DFT results

BEEF-vdW on rescaled rev-vdW-DF2 geometries gives Hf in place of one Si atom 1.9 Å below the Si-terminated PtSi(011) surface (axes b < a < c) (remark: the same calculation in rev-vdW-DF2 missed its lab check on pure metals) a substitution energy (Hf taken from solid Hf, Si returned to solid Si) of 0.27 eV and a segregation energy (from the like site 5.1 Å deep, negative if this site is favored) of 0.05 eV. BEEF-vdW on rescaled rev-vdW-DF2 geometries predicts that the Si-terminated tetragonal MoSi<sub>2</sub>(112) surface with one Si atom at 2.5 Å depth replaced by Nb (remark: the same calculation in rev-vdW-DF2 missed its lab check on pure metals) has a substitution energy (Nb taken from solid Nb, Si returned to solid Si) of 1.30 eV and a segregation energy (from the like site 4.4 Å deep, negative if this site is favored) of -0.29 eV. BEEF-vdW on rescaled rev-vdW-DF2 geometries gives W in place of one Co atom 4.3 Å below the Co/Si-terminated CoSi(100) surface (remark: the same calculation in rev-vdW-DF2 missed its lab check on pure metals; the clean slab may be magnetic) a substitution energy (W taken from solid W, Co returned to ferromagnetic solid Co) of 2.36 eV. r2SCAN+rVV10 on rescaled rev-vdW-DF2 geometries gives Cl_Si defect 4.6 Å beneath the Si/Ti-terminated (131) surface of C54 TiSi<sub>2</sub> (axes chosen so that a < b < c) (remark: the same calculation in rev-vdW-DF2 missed its lab check on pure metals) a substitution energy (Cl taken from gaseous HCl minus ½ H2, Si returned to solid Si) of 1.73 eV. RPBE on rescaled rev-vdW-DF2 geometries gives the Al-terminated NiAl(100) slab with Si substituted at one Al site 2.9 Å below the surface (remark: the same calculation in rev-vdW-DF2 missed its lab check on pure metals; the clean slab may be magnetic) a substitution energy (Si taken from solid Si, Al returned to solid Al) of 0.51 eV. rev-vdW-DF2 gives C in place of one Si atom 1.9 Å below the Si-terminated TaSi2(10-12) surface (C relaxes off the site) (remark: this method missed its lab check on pure metals) a substitution energy (C taken from gaseous CH4 minus 2 H2, Si returned to solid Si) of 3.09 eV and a segregation energy (from the like site 4.2 Å deep, negative if this site is favored) of -1.00 eV. rev-vdW-DF2 predicts that C in place of one Ru atom 0.3 Å below the Ru(10-11) surface (C relaxes off the site) (remark: this method missed its lab check on pure metals) has a substitution energy (C taken from gaseous CH4 minus 2 H2, Ru returned to solid Ru) of 2.31 eV and a segregation energy (from the like site 4.4 Å deep, negative if this site is favored) of -2.23 eV. BEEF-vdW on rescaled rev-vdW-DF2 geometries gives Br in place of one Ir atom 0.6 Å below the Si-terminated IrSi(011) surface (axes b < a < c, Br relaxes off the site) (remark: the same calculation in rev-vdW-DF2 missed its lab check on pure metals; metastable, as the impurity lies lower away from the site) a substitution energy (Br taken from gaseous HBr minus ½ H2, Ir returned to solid Ir) of 0.35 eV.